Computed values

With HSE06, we obtain for the neutral Br vacancy (V_Br) (site 3 of 4) in MoBr3 in No. 59 (simulation box of 32 atoms) (remark: doubtful) a computed maximum bandgap in the neighbourhood of the Fermi energy of 1.763 eV. With N12, we obtain for ordered Si0.25Ge0.75SSe in No. 1 (remark: doubtful) a hole effective mass mh* harmonically averaged over directions of 2.073 m₀. Calculations on VNb2TaN4 in No. 156 with MACE-MPA-0 (machine-learned potential) yield a formation enthalpy of -1.01 eV per atom. Calculations on PdLiH(110) in No. 123 (9.7 Å thick film) with PBEsol yield a specific surface energy of 1.10 J/m². With r²SCAN+SOC, we obtain for the (001) surface of Pt6Cu5Sb in Immm (11.9 Å film) (remark: doubtful: it includes the strain energy of another functional's geometry) a specific surface energy of 2.09 J/m². Calculations on AgCu9 in Pmmm with r2SCAN yield a formation enthalpy of 0.04 eV per atom. With PBEsol, we obtain for a film with its surfaces parallel to the (100) planes of SnHfSc (approximately 8 Å in thickness, {110}-oriented in the parent tetragonal frame, titanium in place of the outermost scandium) a net spin moment of 0.20 μB per atom. With PBEsol, we obtain for Ga3Ni3Zr2Hf in No. 38 a volume of 15.1 A^3/atom. Calculations on the neutral F vacancy (V_F) in RhSrNaF6 in No. 149 (relative to the pure elements, supercell of 27 atoms) with SevenNet-l3i5 (machine-learned potential) yield an energy of formation of 3.99 eV. Calculations on MnLiTlRbH6 in No. 156 with LDA yield a net spin moment of 0.20 μB per atom. Calculations on the (110) surface of Ge2C in I41/amd (3.7 Å film) with r2SCAN yield an electronic DOS in a window of about ±0.2 eV centered on the Fermi energy of 0.574 states/eV per atom. Calculations on MoHfO5 in No. 6 with SCAN yield an electron band mass of 1.00 m₀. With N12, we obtain for Lu incorporated on the Au sublattice (Lu_Au) (next to 10 Au and 2 Sn) in zeta′-SnAu5 (site fraction 1/20) an electronic DOS in a window of about ±0.4 eV centered on the Fermi energy of 0.321 states/eV per atom. With r2SCAN, we obtain for ordered Cd0.6Hg0.4Se0.4Te0.6(010) in No. 8 (9.0 Å thick film) a specific surface energy of 0.22 J/m². Calculations on AgIrSc2 in No. 123 with r2SCAN yield an electronic DOS in a window of about ±0.4 eV centered on the Fermi energy of 0.574 states/eV per atom. Calculations on Pb substituting for Al (3-fold site) in Hf2Al2Si2C5 in R3m (1 in 8) with r2SCAN yield a substitutional energy of 5.67 eV.